{"formula": "Sc₆SeS₅", "sg": "No. 12", "xc": "DFT-r2SCAN", "shear modulus [GPa]": 55.8, "Young's modulus [GPa]": 141, "Poisson ratio": 0.27, "density [g/cm³]": 3.88, "hydrostatic bulk modulus [GPa]": 102, "universal anisotropy index": 1.4}
{"formula": "Y₁₂Cu₆Bi", "sg": "No. 204", "xc": "DFT-r2SCAN", "net moment [μB per atom]": 0.06}
{"formula": "CaHI₂", "sg": "No. 12", "xc": "r2SCAN+rVV10", "mean Bader basin volume (Ca) [Å³]": 14.6, "mean Bader basin volume (H) [Å³]": 8.2, "mean Bader basin volume (I) [Å³]": 54.0}
{"formula": "Sr₂UPuO₆", "sg": "No. 14", "xc": "r2SCAN+U", "effective density of valence states at 300 K [per cm³]": 5.7e+20, "distance to the next valence band of its spin [eV]": 0.00}
{"formula": "Ti₂WNi", "sg": "No. 123", "xc": "DFT-r2SCAN", "remark": "metallic, and in good metals electrons carry most of the heat", "electronic thermal conductivity by Wiedemann Franz at 300 K [W/(m K)]": 30, "bulk over shear modulus": 3.16, "longitudinal sound speed [km/s]": 5.19, "transverse sound speed [km/s]": 2.45, "mean sound speed [km/s]": 2.76, "Debye temperature [K]": 335, "minimum lattice thermal conductivity [W/(m K)]": 0.94}
{"formula": "ZrInBi2", "sg": "P4/mmm", "xc": "r2SCAN+rVV10", "field gradient Vzz (Zr) [×10²¹ V/m²]": 0.68, "field gradient's asymmetry (Zr)": 0.00, "quadrupole coupling size (Zr) [MHz]": 2.89, "highest NQR line (Zr) [MHz]": 0.867, "field gradient Vzz (In) [×10²¹ V/m²]": -22.3, "field gradient's asymmetry (In)": 0.00}
{"formula": "MgFeF₅", "sg": "No. 15", "xc": "r2SCAN+U", "nearest neighbours (Fe–F) [Å]": 1.89, "nearest neighbours (Mg–F) [Å]": 1.92}
{"formula": "MgGe2VO6", "sg": "P21/c", "xc": "r2SCAN+U", "elastic constant (C44) [GPa]": 57.5, "elastic constant (C55) [GPa]": 65.0, "elastic constant (C66) [GPa]": 61.7, "elastic constant (C15) [GPa]": -5.0, "elastic constant (C25) [GPa]": 6.5, "elastic constant (C35) [GPa]": -13.0}
{"formula": "FePt₅Cu₂", "sg": "No. 139", "xc": "DFT-r2SCAN", "net moment [μB per atom]": 0.66}
{"formula": "Sc3ZnC4", "sg": "Immm", "xc": "DFT-r2SCAN", "colour CIELAB (L*)": 70, "colour CIELAB (a*)": -2, "colour CIELAB (b*)": 6, "colour CIELAB (C*)": 6}
{"formula": "ScTi₃Zn₄", "sg": "No. 123", "xc": "DFT-r2SCAN", "largest spin moment within a sphere [μB]": 1.03}
{"formula": "NaMgPdCl6", "sg": "C2/c", "xc": "DFT-r2SCAN", "energy above hull [meV/atom]": 31, "cohesive energy [eV/atom]": 3.06, "density [g/cm³]": 2.87}
{"formula": "C₉H₂₄Ga₂N₂", "sg": "No. 13", "xc": "r2SCAN+rVV10", "elastic constant (C46) [GPa]": -0.7}
{"formula": "La₂RhAu₃Ga₄", "sg": "No. 115", "xc": "DFT-r2SCAN", "nearest neighbours (Au–Ga) [Å]": 2.54, "nearest neighbours (Rh–Ga) [Å]": 2.54, "nearest neighbours (La–Au) [Å]": 3.34}
{"formula": "Sc₃ZrBi₄", "sg": "No. 65", "xc": "r2SCAN+rVV10", "energy of formation [eV per atom]": -0.73}
{"formula": "CsCeMnO3", "sg": "Cmcm", "xc": "r2SCAN+U", "mean Bader basin volume (Cs) [Å³]": 36.6, "mean Bader basin volume (Ce) [Å³]": 19.0, "mean Bader basin volume (Mn) [Å³]": 11.9, "mean Bader basin volume (O) [Å³]": 18.1}